Crystal & Case & Functional & Remark & Result \\
\hline
a-InGaZnO4 obtained at a quenching rate of 270 K ps⁻¹ & Ga atom (bonded to 4 O at 1.82 to 1.89 Å) (the highest in coupling of 3 such), pristine, quenched model 6 & HSE06 on r²SCAN geometries & such values missed their lab check; a learned potential made the glass & quadrupole coupling C_Q of ⁷¹Ga 32.4 MHz \\
hydroxylated α-cristobalite SiO2(101) (single silanols, 4.9 OH/nm²) & O atom (in C2F3O2; bonded to C; accepting an H bond from O) of the adsorbed product of the step OH* + CF3COOH → O2CCF3* + H2O, θ = 0.61 nm⁻² & r²SCAN ΔSCF on r²SCAN+rVV10 geometries & not checked against measurements; the product may have lower forms & core-level O 1s binding-energy shift (relative to O bonded to C in gaseous CF3COOH) -0.84 eV; initial-state part of the O 1s shift (relative to O bonded to C in gaseous CF3COOH) 0.21 eV; final-state (screening) part of the O 1s shift (relative to O bonded to C in gaseous CF3COOH) -1.05 eV \\